| formula | system | theory | Si-Cl Wiberg bond order (bond to the leaving group) | intrinsic atomic orbital charge on the central Si [e] | intrinsic atomic orbital charge on the leaving Cl [e] |
|---|---|---|---|---|---|
| second transition state in the aqueous cleavage of the Si-Cl bond of SiH(SiH3)2-Cl (a cluster model of silicon after a halogen's etch) by HF | 3 further explicit waters, etchant at 1 mol/L, associative path; at this point: H transfer | ωB97M-V/SMD//B3LYP-D4 | 0.20 | 0.65 | -0.68 |